First-principles data

Within BEEF-vdW, Rb2SnSb2 (space group Ibam) is found to have a formation energy per atom of -0.37 eV/atom.

Pd3Ag6Sn2Bi (space group P3m1) was studied in r²SCAN+rVV10, where its formation energy per atom equals -0.12 eV/atom.

Within DFT-PBEsol, BaMg2LaCu (space group P4/mmm) is found to have a formation energy per atom of 0.05 eV/atom.

LuIrSi3 (space group I4mm) was studied in DFT-r2SCAN, where its formation energy per atom equals -0.74 eV/atom.

BaMg6Ag4 (space group P-6m2) was studied in MACE-MPA-0 (machine-learned potential), where its formation energy per atom equals -0.21 eV/atom.

Cr2MoVN4 (space group P3m1) (P3m1 order with 4% unlike pairs) was studied in DFT-PBEsol, where its formation energy per atom equals -0.81 eV/atom.

Y2Sc2BiSe3 (space group Cmmm) was studied in DFT-HSE06, where its formation energy per atom equals -1.61 eV/atom.

Within BEEF-vdW, Ru4Rh3Co (space group Pm) (remark: doubtful: it includes the strain energy of another functional's geometry) is found to have a formation energy per atom of 0.08 eV/atom.

Au2NiSn (space group P4/mmm) was studied in DFT-PBEsol, where its formation energy per atom equals 0.03 eV/atom.

Cd7S2Se2Te3 (space group R3m) was studied in PBEsol+D3(BJ) (remark: doubtful: it includes the strain energy of another functional's geometry), where its formation energy per atom equals -0.38 eV/atom.

Ta6WMo5 (space group Immm) was studied in DFT-HSE06, where its formation energy per atom equals -0.19 eV/atom.

Within AM05, Y2Ni4In3 (space group P-3m1) (remark: doubtful: it includes the strain energy of another functional's geometry) is found to have a formation energy per atom of -0.30 eV/atom.

Within DFT-PBEsol, URh2Si2 (space group P4/nmm) is found to have a formation energy per atom of -0.76 eV/atom.

Within DFT-PBEsol, CoPdSi4 (space group R-3m) is found to have a formation energy per atom of -0.44 eV/atom.

Ca2Ag (space group I4/mcm) was studied in DFT-PBEsol, where its formation energy per atom equals -0.22 eV/atom.

ordered IrSbSe0.25S0.75 (space group R3) was studied in DFT-PBEsol, where its formation energy per atom equals -0.52 eV/atom.

Within TM, Ta2Ru4CoNi (space group P4/mmm) (remark: doubtful: it includes the strain energy of another functional's geometry) is found to have a formation energy per atom of -0.22 eV/atom.

Within DFT-r2SCAN, RuIrNi2Al4 (space group Pmm2) is found to have a formation energy per atom of -0.82 eV/atom.

Within DFT (LDA), Ag8In3 (space group C2/m) (remark: doubtful: it includes the strain energy of another functional's geometry) is found to have a formation energy per atom of -0.04 eV/atom.

SnPt2S4Se2 (space group P3m1) was studied in DFT (LDA) (remark: doubtful: it includes the strain energy of another functional's geometry), where its formation energy per atom equals -0.44 eV/atom.

Within DFT-r2SCAN, ordered Cs1.5Rb0.25K0.25AuP (space group Cm) (remark: doubtful: it includes the strain energy of another functional's geometry) is found to have a formation energy per atom of -0.57 eV/atom.

MgCr5Se8 (space group F-43m) was studied in DFT-HSE06 (remark: doubtful: it includes the strain energy of another functional's geometry), where its formation energy per atom equals -0.91 eV/atom.

Within DFT-PBEsol, Zr4TiMoN6 (space group Amm2) is found to have a formation energy per atom of -1.63 eV/atom.

Within DFT-HSE06, Ti4CoNi3 (space group P-1) (ordering with P-1 symmetry, 38% of pairs unlike) (remark: doubtful: it includes the strain energy of another functional's geometry) is found to have a formation energy per atom of -0.31 eV/atom.

Within DFT-PBEsol, Pb3SrTa2Se9 (space group P-3m1) is found to have a formation energy per atom of -0.53 eV/atom.

Within DFT-HSE06, Y5ScPt3Pd3 (space group Imm2) (remark: doubtful: it includes the strain energy of another functional's geometry) is found to have a formation energy per atom of -1.20 eV/atom.

Within SevenNet-l3i5 (machine-learned potential), CrPdAu6 (space group C2/m) is found to have a formation energy per atom of -0.04 eV/atom.

Within DFT-HSE06, CuAu2Sb (space group Pmmm) (remark: doubtful: it includes the strain energy of another functional's geometry) is found to have a formation energy per atom of 0.16 eV/atom.

NbMoCo (space group P3m1) was studied in RPA@PBEsol (remark: doubtful: it includes the strain energy of another functional's geometry), where its formation energy per atom equals 0.34 eV/atom.

Mn2IrO4 (space group Imma) (ordering with Imma symmetry, 62% of pairs unlike) was studied in BLYP (remark: not the ground state; doubtful: it includes the strain energy of another functional's geometry), where its formation energy per atom equals -1.11 eV/atom.

Y3Pd2Cd (space group P4/mmm) was studied in DFT-HSE06 (remark: doubtful: it includes the strain energy of another functional's geometry), where its formation energy per atom equals -0.80 eV/atom.

Within DFT-r2SCAN, MnIr4Al5 (space group P4/mmm) (remark: doubtful: it includes the strain energy of another functional's geometry) is found to have a formation energy per atom of -0.90 eV/atom.